Relaxed structures from a DFT study of these cases:
- tricarbonyl(trimethylenemethane)ruthenium adsorbed on a full inhibitor layer of butylphosphonic acid (bound by BuPO3H2 → PC4H10O3* + ½ H2; 4.8 per nm²) on bare Pt(111)
- the reaction [C4H10O3P]* + Ru(tmm)(CO)3 → [C4H10O3P]Ru(tmm)(CO)2* + CO (Ru(tmm)(CO)3 = tricarbonyl(trimethylenemethane)ruthenium) at a full inhibitor layer of butylphosphonic acid (bound by BuPO3H2 → PC4H10O3* + ½ H2; 4.8 per nm²) on bare Pt(111)
- the reaction Ru(tmm)(CO)3 → Ru(tmm)(CO)2* + CO* (Ru(tmm)(CO)3 = tricarbonyl(trimethylenemethane)ruthenium) at a full inhibitor layer of butylphosphonic acid (bound by BuPO3H2 → PC4H10O3* + ½ H2; 4.8 per nm²) on bare Pt(111)
- the reaction Ru(tmm)(CO)3 → C7H5O3Ru* + H* (by C-H scission; Ru(tmm)(CO)3 = tricarbonyl(trimethylenemethane)ruthenium) at a full inhibitor layer of butylphosphonic acid (bound by BuPO3H2 → PC4H10O3* + ½ H2; 4.8 per nm²) on bare Pt(111)
- tricarbonyl(trimethylenemethane)ruthenium adsorbed on a full inhibitor layer of butylphosphonic acid (bound by BuPO3H2 → PC4H10O3* + ½ H2; 4.8 per nm²), less one molecule per cell, on bare Pt(111)
- the reaction Ru(tmm)(CO)3 → C7H5O3Ru* + H* (by C-H scission; Ru(tmm)(CO)3 = tricarbonyl(trimethylenemethane)ruthenium) at a full inhibitor layer of butylphosphonic acid (bound by BuPO3H2 → PC4H10O3* + ½ H2; 4.8 per nm²), less one molecule per cell, on bare Pt(111)
- the reaction Ru(tmm)(CO)3 → Ru(tmm)(CO)2* + CO* (Ru(tmm)(CO)3 = tricarbonyl(trimethylenemethane)ruthenium) at a full inhibitor layer of butylphosphonic acid (bound by BuPO3H2 → PC4H10O3* + ½ H2; 4.8 per nm²), less one molecule per cell, on bare Pt(111)
- the reaction [C4H10O3P]* + Ru(tmm)(CO)3 → [C4H10O3P]Ru(tmm)(CO)2* + CO (Ru(tmm)(CO)3 = tricarbonyl(trimethylenemethane)ruthenium) at a full inhibitor layer of butylphosphonic acid (bound by BuPO3H2 → PC4H10O3* + ½ H2; 4.8 per nm²), less one molecule per cell, on bare Pt(111)

They can include metastable forms and reference structures, such as a clean host or a free molecule. Learned potentials proposed many of the starting structures, and made any amorphous part.

A slab (C35H76O24P7Pt100Ru), relaxed in r2SCAN+rVV10 with the first 50 atoms held:
243
Lattice="13.878 0 0 -6.939 12.0187 0 0 0 32.5" pbc="T T F"
Pt 0 1.602 6
Pt 2.776 1.602 6
Pt 5.551 1.602 6
Pt 8.327 1.602 6
Pt 11.102 1.602 6
Pt -1.388 4.006 6
Pt 1.388 4.006 6
Pt 4.163 4.006 6
Pt 6.939 4.006 6
Pt 9.715 4.006 6
Pt -2.776 6.41 6
Pt 0 6.41 6
Pt 2.776 6.41 6
Pt 5.551 6.41 6
Pt 8.327 6.41 6
Pt -4.163 8.814 6
Pt -1.388 8.814 6
Pt 1.388 8.814 6
Pt 4.163 8.814 6
Pt 6.939 8.814 6
Pt -5.551 11.217 6
Pt -2.776 11.217 6
Pt 0 11.217 6
Pt 2.776 11.217 6
Pt 5.551 11.217 6
Pt 1.388 0.801 8.266
Pt 4.163 0.801 8.266
Pt 6.939 0.801 8.266
Pt 9.715 0.801 8.266
Pt 12.49 0.801 8.266
Pt 0 3.205 8.266
Pt 2.776 3.205 8.266
Pt 5.551 3.205 8.266
Pt 8.327 3.205 8.266
Pt 11.102 3.205 8.266
Pt -1.388 5.609 8.266
Pt 1.388 5.609 8.266
Pt 4.163 5.609 8.266
Pt 6.939 5.609 8.266
Pt 9.715 5.609 8.266
Pt -2.776 8.012 8.266
Pt 0 8.012 8.266
Pt 2.776 8.012 8.266
Pt 5.551 8.012 8.266
Pt 8.327 8.012 8.266
Pt -4.163 10.416 8.266
Pt -1.388 10.416 8.266
Pt 1.388 10.416 8.266
Pt 4.163 10.416 8.266
Pt 6.939 10.416 8.266
Pt 0.015 0.048 10.492
Pt 2.8 0.012 10.52
Pt 8.333 0.026 10.498
Pt 11.121 0.019 10.458
Pt 4.16 2.426 10.533
Pt 6.977 2.393 10.523
Pt 9.748 2.407 10.496
Pt 5.522 4.782 10.539
Pt 8.349 4.799 10.471
Pt -4.147 7.198 10.492
Pt 4.104 7.159 10.532
Pt 6.881 7.191 10.521
Pt -2.786 9.631 10.49
Pt 0.038 9.585 10.528
Pt 2.761 9.587 10.493
Pt 5.544 9.597 10.497
Pt 8.287 9.594 10.486
Pt -1.396 12.008 10.493
Pt 1.381 2.416 10.579
Pt -1.314 2.456 10.6
Pt -2.695 4.819 10.577
Pt 2.774 4.78 10.648
Pt -1.365 7.191 10.572
Pt 1.394 7.176 10.638
Pt 0.024 4.814 10.676
Pt 5.609 1.57 12.729
Pt 11.168 1.613 12.711
Pt 6.98 3.996 12.743
Pt 9.767 4.017 12.711
Pt 8.267 6.409 12.713
Pt -4.215 8.838 12.736
Pt 4.154 8.843 12.715
Pt -1.462 8.937 12.717
Pt -5.529 11.181 12.694
Pt 5.539 11.207 12.708
Pt 0.029 11.263 12.727
Pt 2.817 11.258 12.707
Pt 2.77 1.578 12.817
Pt 5.538 6.381 12.842
Pt 1.439 3.937 12.914
Pt -2.915 6.482 12.945
Pt 6.902 8.826 12.903
Pt 8.395 1.63 12.97
Pt -0.069 6.639 12.953
Pt 1.44 8.964 13.034
Pt -2.791 11.264 12.953
Pt 0.018 1.453 13.138
Pt 4.221 3.835 13.145
Pt 2.742 6.405 13.081
Pt -1.32 4.005 13.167
C 4.262 6.258 14.353
H -6.599 11.431 14.808
C -0.355 7.007 14.891
C 0.181 0.479 15.015
C 8.97 1.625 14.961
H 5.3 2.346 15.037
H 9.85 2.272 14.997
C -3.405 6.389 14.959
C 6.85 8.765 14.957
C -2.412 11.143 14.972
H 11.879 2.543 15.126
C 4.82 3.331 15.088
Ru 0.529 5.229 15.089
H 9.721 5.596 15.057
C 1.791 9.347 15.06
H 2.814 9.731 15.121
H -2.067 10.115 15.114
H 0.865 11.271 15.149
H -1.556 11.805 15.139
H 9.313 0.608 15.178
C -1.8 3.607 15.176
H 7.092 7.72 15.173
H 4.704 8.65 15.202
H 5.598 4.07 15.3
H -2.469 6.009 15.338
H 7.679 9.39 15.302
H 1.134 0.841 15.404
H 11.152 4.133 15.385
O 4.406 6.283 15.524
O -0.842 7.855 15.544
H 9.017 7.858 15.509
H 1.775 8.366 15.539
H 0.812 2.561 15.564
H -3.21 8.449 15.609
H -0.187 9.96 15.631
H 12.05 0.091 15.728
C 5.569 9.123 15.676
H 5.383 10.198 15.658
C 0.834 10.324 15.702
H 7.58 3.075 15.754
C -3.846 7.577 15.778
H -4.382 10.832 15.818
H 3.13 0.48 15.893
C 7.991 2.093 16.009
H 3.06 2.521 16.022
C -3.493 11.454 15.974
C 12.964 0.603 16.053
H 7.142 1.405 16.099
H 3.201 4.263 16.124
H 12.687 1.633 16.222
C 3.77 3.339 16.171
C 0.542 3.362 16.224
C -0.757 3.942 16.174
C 1.645 5.947 16.344
C -0.803 5.146 16.911
H -1.676 5.775 16.899
H 6.011 7.544 17.013
H 1.104 3.453 17.145
C 5.705 8.588 17.097
O 2.201 6.411 17.241
C 1.145 10.608 17.184
C 8.746 2.185 17.344
H 9.503 2.974 17.27
C -3.793 7.171 17.268
H 2.228 10.694 17.33
C 13.432 0.112 17.427
H 9.894 6.093 17.354
H 3.613 8.153 17.448
H -2.65 10.121 17.432
H 6.724 11.063 17.414
C -2.9 11.185 17.361
H 0.723 11.584 17.441
H -1.947 11.724 17.447
H 9.292 1.252 17.517
C 4.434 3.239 17.558
H 5.27 3.943 17.586
H 6.514 9.113 17.612
H 0.49 0.621 17.678
H 4.857 2.237 17.702
H -2.786 7.344 17.659
H -0.184 5.243 17.795
H 8.06 7.725 17.767
H 0.933 8.566 17.934
C 4.449 8.63 17.958
H -0.533 9.532 18.02
C 9.072 7.905 18.137
H -4.635 8.984 18.121
C 0.554 9.573 18.14
H 4.154 9.646 18.235
H 12.119 1.501 18.419
H 7.271 3.398 18.376
H 4.531 11.893 18.362
C 12.395 0.443 18.5
H 2.895 0.618 18.504
C 7.83 2.468 18.527
H 3.06 4.591 18.509
H -4.753 11.041 18.508
C -3.797 11.57 18.527
H 7.091 1.671 18.665
C 3.478 3.597 18.698
H 2.633 2.904 18.775
O 5.437 6.416 18.988
P 4.807 7.747 19.477
H 5.602 5.613 19.602
P 9.095 7.361 19.849
O 8.606 5.919 19.903
P 0.905 9.898 19.88
O 9.739 3.78 19.962
H 9.207 5.014 19.959
P 8.714 2.693 20.072
O -2.465 9.808 20.099
P -2.983 11.239 20.105
O 0.616 11.437 20.125
O 0.578 0.1 20.233
P 12.979 0.211 20.212
O 3.477 7.378 20.219
O 2.32 9.593 20.222
H -0.37 11.727 20.221
O 5.121 0.207 20.257
O 5.613 4.264 20.262
H 2.903 8.238 20.34
O 5.743 8.571 20.322
O 9.482 1.363 20.432
P 4.207 3.708 20.353
O -3.343 7.464 20.391
H -3.003 8.428 20.358
H 8.888 0.577 20.488
H 7.2 8.351 20.529
H -1.059 9.341 20.564
O 8.211 8.307 20.679
O -0.099 9.062 20.722
H 5.459 10.122 20.659
H 4.6 1.531 20.763
H 6.865 3.464 20.921
H 3.272 5.579 20.949
O 5.225 11.071 20.861
H -4.969 11.716 20.925
O 12.484 1.479 21.007
H 11.518 1.535 21.085
O 4.114 2.373 21.102
O 7.636 2.877 21.179
O 3.244 4.63 21.18
O -4.04 11.477 21.218

A slab (C35H76O24P7Pt100Ru), relaxed in r2SCAN+rVV10 with the first 50 atoms held:
243
Lattice="13.878 0 0 -6.939 12.0187 0 0 0 32.5" pbc="T T F"
Pt 0 1.602 6
Pt 2.776 1.602 6
Pt 5.551 1.602 6
Pt 8.327 1.602 6
Pt 11.102 1.602 6
Pt -1.388 4.006 6
Pt 1.388 4.006 6
Pt 4.163 4.006 6
Pt 6.939 4.006 6
Pt 9.715 4.006 6
Pt -2.776 6.41 6
Pt 0 6.41 6
Pt 2.776 6.41 6
Pt 5.551 6.41 6
Pt 8.327 6.41 6
Pt -4.163 8.814 6
Pt -1.388 8.814 6
Pt 1.388 8.814 6
Pt 4.163 8.814 6
Pt 6.939 8.814 6
Pt -5.551 11.217 6
Pt -2.776 11.217 6
Pt 0 11.217 6
Pt 2.776 11.217 6
Pt 5.551 11.217 6
Pt 1.388 0.801 8.266
Pt 4.163 0.801 8.266
Pt 6.939 0.801 8.266
Pt 9.715 0.801 8.266
Pt 12.49 0.801 8.266
Pt 0 3.205 8.266
Pt 2.776 3.205 8.266
Pt 5.551 3.205 8.266
Pt 8.327 3.205 8.266
Pt 11.102 3.205 8.266
Pt -1.388 5.609 8.266
Pt 1.388 5.609 8.266
Pt 4.163 5.609 8.266
Pt 6.939 5.609 8.266
Pt 9.715 5.609 8.266
Pt -2.776 8.012 8.266
Pt 0 8.012 8.266
Pt 2.776 8.012 8.266
Pt 5.551 8.012 8.266
Pt 8.327 8.012 8.266
Pt -4.163 10.416 8.266
Pt -1.388 10.416 8.266
Pt 1.388 10.416 8.266
Pt 4.163 10.416 8.266
Pt 6.939 10.416 8.266
Pt 2.802 0.003 10.525
Pt 8.337 0.029 10.495
Pt 11.13 0.036 10.466
Pt 0.015 0.051 10.492
Pt 4.156 2.422 10.514
Pt 6.963 2.395 10.506
Pt 9.736 2.414 10.519
Pt 5.526 4.797 10.527
Pt 8.356 4.801 10.469
Pt -4.136 7.192 10.5
Pt 4.117 7.17 10.522
Pt 6.896 7.2 10.526
Pt -2.78 9.63 10.488
Pt 0.048 9.58 10.518
Pt 2.784 9.603 10.483
Pt 5.569 9.607 10.507
Pt 8.295 9.594 10.487
Pt -1.401 11.998 10.495
Pt 1.373 2.42 10.572
Pt -1.338 2.462 10.617
Pt -2.707 4.834 10.621
Pt 2.768 4.777 10.632
Pt -1.368 7.184 10.572
Pt 1.397 7.168 10.608
Pt 0.011 4.808 10.667
Pt 5.591 1.551 12.716
Pt 6.975 4 12.72
Pt 8.266 6.403 12.715
Pt -4.207 8.855 12.711
Pt -1.448 8.917 12.702
Pt 4.198 8.86 12.711
Pt -5.527 11.191 12.698
Pt 0.029 11.244 12.712
Pt 5.541 11.221 12.724
Pt 2.819 11.269 12.708
Pt 2.767 1.585 12.797
Pt 11.126 1.616 12.763
Pt 9.745 4.014 12.755
Pt 5.554 6.403 12.848
Pt 1.422 3.953 12.928
Pt -0.04 6.609 12.928
Pt 1.484 8.922 12.946
Pt 8.346 1.628 12.966
Pt 4.226 3.856 13.04
Pt 2.779 6.399 13.016
Pt 6.929 8.835 12.965
Pt -2.781 11.256 13.02
Pt 0.01 1.489 13.077
Pt -2.942 6.474 13.066
Pt -1.349 4.008 13.179
C 4.252 6.327 14.341
C -0.292 7.032 14.848
H -6.416 11.53 14.795
C 0.252 0.568 14.941
H -4.044 8.081 14.86
C 8.35 1.521 15.037
H 5.404 2.44 14.955
C 4.845 3.386 14.976
C -3.565 7.093 14.979
C 7.036 8.727 15.028
C 1.926 9.164 14.97
H 2.983 9.44 15.042
Ru 0.445 5.207 15.107
C -2.411 11.093 15.052
H 1.28 11.167 15.05
H 9.149 0.802 15.242
H 11.598 2.71 15.192
C -1.923 3.738 15.178
H 5.553 4.179 15.231
H 7.303 7.685 15.209
H -2.002 10.084 15.162
H 1.16 1.034 15.33
H 7.393 1.069 15.319
H 9.412 3.348 15.289
H 11.115 4.414 15.277
H 4.909 8.64 15.324
H 7.883 9.356 15.323
H -1.604 11.808 15.252
H 8.429 6.076 15.394
H 1.807 8.187 15.434
H 0.015 10.029 15.444
O 4.362 6.338 15.514
H -2.629 7.298 15.488
O -0.701 7.935 15.484
C 1.074 10.24 15.583
H 5.229 12 15.639
H 3.107 2.428 15.8
H 0.625 2.587 15.812
C 8.63 2.791 15.81
H 7.754 3.449 15.832
C 5.787 9.068 15.811
H 5.623 10.146 15.839
H -4.367 10.603 15.824
C 12.995 0.633 15.941
H 3.101 4.175 15.937
C 9.411 6.247 15.855
H 3.005 0.281 16.004
H 12.58 1.63 15.993
C 3.744 3.299 15.996
H 9.825 5.251 16.023
C -3.535 11.282 16.046
C -0.925 4.06 16.222
C 0.345 3.443 16.394
C 1.609 5.876 16.359
H -1.858 5.957 16.67
C -0.995 5.33 16.837
H 6.066 7.417 17.145
H 8.73 7.87 17.12
C 1.33 10.477 17.071
H 9.802 1.628 17.207
C 9.115 2.482 17.24
O 2.2 6.307 17.247
C 9.261 6.919 17.228
C 5.863 8.488 17.229
C 13.511 0.302 17.345
H 0.855 3.577 17.339
H 2.405 10.556 17.269
H 0.897 11.45 17.316
C 4.363 3.21 17.392
H 3.718 8.355 17.375
H 0.613 0.775 17.466
H 4.972 2.302 17.465
H 5.031 4.067 17.535
H -2.539 9.991 17.454
C -3 10.985 17.457
H 6.734 11.245 17.465
H 9.707 3.323 17.614
H -3.619 7.166 17.608
H -0.311 9.173 17.64
H -0.442 5.524 17.749
H -2.204 11.693 17.709
H 6.698 8.928 17.788
H 7.415 1.298 17.945
H 7.485 5.903 18.015
H 1.269 8.486 18.004
C 4.558 8.673 18
C 0.7 9.418 17.98
H 12.301 1.867 18.227
C 7.983 2.188 18.229
H 7.271 3.023 18.243
C 8.549 6.028 18.244
H -4.913 10.349 18.233
H 9 5.032 18.259
H 4.398 9.722 18.275
C 12.587 0.83 18.438
H 2.573 2.417 18.353
H 11.66 0.252 18.513
C 3.312 3.215 18.495
H 2.775 4.167 18.515
C -4.089 11.014 18.527
H -4.526 12.01 18.654
O 4.71 6.252 19.192
P 4.463 7.689 19.507
O -0.361 11.286 19.475
P 0.569 10.023 19.652
P 8.538 2.024 19.939
P 8.686 6.632 19.929
P -0.49 0.852 20.045
O 9.593 0.856 20.046
O 0.82 1.553 20.029
H 4.781 5.073 20.037
O -2.75 9.187 20.043
O 4.862 1.717 20.143
P 4.002 2.973 20.131
O 3.029 7.905 20.099
O 7.957 7.945 20.085
H 2.333 11.917 20.144
H -0.185 11.998 20.132
O -3.664 6.773 20.214
H -3.3 7.71 20.174
P -3.602 10.427 20.164
O 1.909 10.383 20.228
H 2.789 8.834 20.331
O 9.153 3.286 20.407
H 6.394 8.122 20.416
H -1.183 9.035 20.417
O 6.555 11.348 20.425
H 6.358 1.811 20.548
O 4.897 4.161 20.522
O -0.185 8.985 20.527
H 4.303 0.407 20.605
O 5.425 8.314 20.563
H 8.549 9.195 20.652
H 7.433 11.043 20.747
O 7.304 1.494 20.767
H 2.016 2.368 20.807
H 8.501 4.631 20.765
H 11.437 1.321 20.894
O 8.1 5.558 20.868
O -4.948 10.109 20.919
O 12.375 1.542 21.029
O -2.968 11.546 21.006
O 2.804 2.895 21.12

A slab (C28H70O21P7Pt100), relaxed in r2SCAN+rVV10 with the first 50 atoms held:
226
Lattice="13.878 0 0 -6.939 12.0187 0 0 0 27.5" pbc="T T F"
Pt 0 1.602 6
Pt 2.776 1.602 6
Pt 5.551 1.602 6
Pt 8.327 1.602 6
Pt 11.102 1.602 6
Pt -1.388 4.006 6
Pt 1.388 4.006 6
Pt 4.163 4.006 6
Pt 6.939 4.006 6
Pt 9.715 4.006 6
Pt -2.776 6.41 6
Pt 0 6.41 6
Pt 2.776 6.41 6
Pt 5.551 6.41 6
Pt 8.327 6.41 6
Pt -4.163 8.814 6
Pt -1.388 8.814 6
Pt 1.388 8.814 6
Pt 4.163 8.814 6
Pt 6.939 8.814 6
Pt -5.551 11.217 6
Pt -2.776 11.217 6
Pt 0 11.217 6
Pt 2.776 11.217 6
Pt 5.551 11.217 6
Pt 1.388 0.801 8.266
Pt 4.163 0.801 8.266
Pt 6.939 0.801 8.266
Pt 9.715 0.801 8.266
Pt 12.49 0.801 8.266
Pt 0 3.205 8.266
Pt 2.776 3.205 8.266
Pt 5.551 3.205 8.266
Pt 8.327 3.205 8.266
Pt 11.102 3.205 8.266
Pt -1.388 5.609 8.266
Pt 1.388 5.609 8.266
Pt 4.163 5.609 8.266
Pt 6.939 5.609 8.266
Pt 9.715 5.609 8.266
Pt -2.776 8.012 8.266
Pt 0 8.012 8.266
Pt 2.776 8.012 8.266
Pt 5.551 8.012 8.266
Pt 8.327 8.012 8.266
Pt -4.163 10.416 8.266
Pt -1.388 10.416 8.266
Pt 1.388 10.416 8.266
Pt 4.163 10.416 8.266
Pt 6.939 10.416 8.266
Pt 0.009 0.017 10.523
Pt 8.326 0.012 10.517
Pt 11.112 0.003 10.492
Pt -1.379 2.408 10.54
Pt 1.377 2.392 10.531
Pt 4.161 2.418 10.52
Pt 6.955 2.392 10.526
Pt 9.704 2.398 10.533
Pt -2.767 4.83 10.545
Pt 0.008 4.802 10.503
Pt 2.795 4.789 10.544
Pt 5.551 4.796 10.513
Pt 8.336 4.815 10.496
Pt -4.138 7.211 10.537
Pt -1.396 7.199 10.528
Pt 1.39 7.21 10.529
Pt 4.166 7.205 10.496
Pt 6.953 7.229 10.526
Pt -2.776 9.635 10.527
Pt 0.021 9.596 10.516
Pt 2.771 9.606 10.514
Pt 5.574 9.61 10.528
Pt 8.319 9.608 10.525
Pt -4.147 12.012 10.538
Pt -1.403 12.007 10.514
Pt 5.552 1.608 12.746
Pt -1.386 8.804 12.739
Pt 0.007 11.205 12.737
Pt 2.774 1.623 12.776
Pt 11.098 1.611 12.78
Pt -1.393 4.017 12.804
Pt 1.389 4.017 12.786
Pt 6.968 4.017 12.755
Pt 9.736 4.005 12.778
Pt 0.012 6.393 12.787
Pt 2.789 6.397 12.785
Pt 5.565 6.412 12.755
Pt 8.334 6.411 12.774
Pt -4.169 8.828 12.776
Pt 4.176 8.803 12.756
Pt -5.555 11.221 12.768
Pt 2.8 11.211 12.751
Pt 5.544 11.226 12.769
Pt 1.414 8.789 12.941
Pt -0.012 1.609 12.96
Pt 8.311 1.589 12.973
Pt 4.191 4.013 12.98
Pt -2.774 6.435 13.018
Pt 6.94 8.827 12.987
Pt -2.791 11.242 12.99
H 0.188 10.564 14.92
C 0.135 1.44 15.003
C 8.191 1.399 15.027
C 4.585 4.003 15.006
C 1.526 8.901 15.008
C -2.578 11.233 15.043
H 5.326 3.207 15.15
C -2.812 6.733 15.07
C 6.894 8.759 15.053
H 0.565 0.445 15.158
H 5.073 4.961 15.223
H 8.946 6.309 15.224
H -2.786 7.821 15.201
H 4.751 8.533 15.18
H 2.473 9.404 15.224
H -2.217 10.222 15.246
H 8.75 0.484 15.257
H 7.136 1.228 15.264
H 0.887 2.183 15.287
H 7.199 7.735 15.293
H -1.764 11.934 15.261
H 9.738 2.839 15.369
H -1.87 6.317 15.439
H 1.574 7.87 15.373
H 7.677 9.443 15.395
H 11.961 0.955 15.534
H -0.557 9.074 15.472
H 2.825 2.909 15.603
C 0.355 9.675 15.559
H 5.324 10.142 15.613
H 8.121 3.458 15.675
C 5.559 9.073 15.7
H -4.603 10.849 15.664
H 2.804 0.523 15.796
C 8.761 2.574 15.791
C 9.873 6.145 15.797
C 12.784 1.598 15.873
H -1.461 2.632 15.851
C 3.403 3.783 15.92
H 2.727 4.645 15.897
H 9.985 5.06 15.882
C -3.773 11.516 15.927
C 0.503 10.208 16.987
H -4.449 7.829 17.072
H -0.129 11.097 17.068
C 9.704 6.773 17.188
H 5.821 7.56 17.192
H 3.398 8.484 17.208
C 5.562 8.624 17.164
H 1.534 10.541 17.155
H 13.481 0.137 17.287
C -0.649 1.203 17.287
H 9.543 1.317 17.342
C 8.967 2.244 17.274
H 4.528 2.625 17.339
C 3.946 3.555 17.334
H -2.804 10.322 17.433
C -3.353 11.269 17.386
H 0.281 1.736 17.51
H 7.68 6.023 17.53
H 4.632 4.369 17.587
H 4.289 0.025 17.705
H 9.589 3.024 17.724
H -3.217 6.754 17.72
H 6.346 9.146 17.722
H 7.13 1.188 17.823
C 4.213 8.819 17.86
H -0.934 8.855 17.892
H 7.019 2.945 17.953
C 8.657 6.04 18.028
H -5.272 10.475 17.981
C 7.687 2.087 18.1
C 0.077 9.233 18.084
H 4.035 9.871 18.107
H 2.147 2.673 18.2
H 8.96 4.999 18.178
H 0.742 8.369 18.17
H 11.324 0.897 18.301
C 12.238 1.487 18.407
H 11.951 2.543 18.43
C 2.861 3.479 18.403
C -4.526 11.188 18.358
H 1.899 0.129 18.479
H 2.298 4.415 18.458
O 4.238 6.388 19.017
P 4.092 7.832 19.365
O -0.838 11.323 19.394
O 7.634 8.008 19.645
P 8.415 6.716 19.681
P 0.049 10.053 19.677
P 8.068 2.044 19.864
H 4.389 5.219 19.917
O -3.223 9.375 19.943
H 6.286 0.061 20.004
P 12.961 1.091 20.001
O 4.361 1.876 20.008
P 3.556 3.17 20.029
O 2.697 8.101 20.013
P -4.119 10.586 20.011
O 6.05 11.531 19.98
O 9.126 0.901 20.113
H 6.088 8.153 20.145
O 1.427 10.424 20.147
O 0.421 1.689 20.208
H -3.696 7.858 20.189
H 2.411 9.034 20.185
H 1.868 11.961 20.153
O 8.636 3.336 20.309
O 9.839 6.921 20.289
H 8.074 9.291 20.344
H 5.837 1.893 20.386
O 4.51 4.321 20.407
O 5.144 8.376 20.381
H 6.851 11.132 20.386
H 3.736 0.561 20.502
H 8.028 4.715 20.498
O 7.659 5.662 20.516
H -1.69 9.198 20.548
O 6.778 1.543 20.618
O -0.702 9.16 20.706
O -5.504 10.211 20.669
H 1.604 2.574 20.819
H 11.003 1.332 20.926
O -3.577 11.723 20.899
O 11.934 1.56 21.095
O 2.394 3.141 21.057
